{"compound": "clean Si(111)-2×2 with adatoms", "system": "band of the symmetric Si-H stretch of SiH2 bonded to two Si (one mode per cell) at the reacting site after the step Si2H6(g) → Si2H5* + H* (at an adatom and the nearest rest atom (bare Si and bare Si)), 1.5 nm² supercell", "method": "PBEsol", "remark": "the product may have lower forms", "ν̃_harm [1/cm]": 2102}
{"compound": "amorphous SiO2 surface model (OH coverage = 4.1 nm⁻²)", "system": "band of the antisymmetric Si-O stretch of O bonded to two Si (the higher in wavenumber of 2 such; one mode per cell) at the reacting site after the step O-H* + O-SiMe2(NMe2)* → (O)2SiMe2* + HNMe2 (earlier: SiMe2(NMe2)2 binds at O-H and loses NMe2 as HNMe2), 1.5 nm² supercell", "method": "r2SCAN+rVV10", "remark": "such values missed their lab check in r2SCAN+rVV10; one small patch, and a learned potential made the glass; the product may have lower forms", "ν̃_harm [1/cm]": 1048}